- double perovskite Ca3WO6, biaxially strained by +1.6% in the (001) plane: SevenNet-l3i5 (machine-learned potential) energy relative to the unstrained structure 4.867 meV per atom, mean in-plane stress (negative in compression) 3.568 GPa
- orthorhombic Ba2SrTi3O9 (No. 65), biaxially strained by -2% in the (001) plane: GGA-PBEsol energy relative to the unstrained structure 12.36 meV per atom, mean in-plane stress (negative in compression) -8.121 GPa
- alpha-TiNBr (No. 59), biaxially strained by -1.5% in the (001) plane: LDA energy relative to the unstrained structure 6.276 meV per atom, mean in-plane stress (negative in compression) -4.028 GPa
- monoclinic IrRhPd2 (No. 12), under uniaxial strain of -2% in the [001] direction: MACE-MPA-0 (machine-learned potential) energy relative to the unstrained structure 5.783 meV per atom, σ_uniaxial (tensile > 0) -6.338 GPa
- Sn2PbSi5 (Pm), +2.4% biaxial strain in the (001) plane: SevenNet-0 (machine-learned potential) energy relative to the unstrained structure 5.930 meV per atom, mean in-plane stress (negative in compression) 1.442 GPa
- kesterite Cu2HgSnSe4, biaxially strained by +2% in the (001) plane: GGA-PBE energy relative to the unstrained structure 3.217 meV per atom, mean in-plane stress (negative in compression) 1.034 GPa
- orthorhombic In2PbP2 (No. 63), +1.6% strain along [100], no Poisson relaxation: GGA-PBE energy relative to the unstrained structure 2.383 meV per atom, σ_uniaxial (tensile > 0) 1.713 GPa
- rhombohedral ZnSiN2 (No. 160), +1.6% biaxial strain parallel to (0001), zero out-of-plane strain: GGA-PBE energy relative to the unstrained structure 6.430 meV per atom, mean in-plane stress (negative in compression) 6.371 GPa
- tetragonal ordered K0.5Na0.5AlTe2 (No. 97), under uniaxial strain of -3% in the [001] direction: GGA-PBEsol energy relative to the unstrained structure 5.606 meV per atom, σ_uniaxial (tensile > 0) -2.018 GPa
- monoclinic Pb6SSe3Te2 (No. 6), +3% strain along [001], no Poisson relaxation: GFN1-xTB (tight binding) energy relative to the unstrained structure 7.446 meV per atom, σ_uniaxial (tensile > 0) 2.167 GPa
- tetragonal ordered Ba0.5Sr0.5HfO3 (No. 123), biaxially strained by +2% in the (100) plane: SevenNet-0 (machine-learned potential) energy relative to the unstrained structure 11.95 meV per atom, mean in-plane stress (negative in compression) 6.130 GPa
- tetragonal Tl4PbTe3 (No. 140), biaxially strained by +0.75% in the (001) plane: GGA-PBEsol energy relative to the unstrained structure 0.430 meV per atom, mean in-plane stress (negative in compression) 0.471 GPa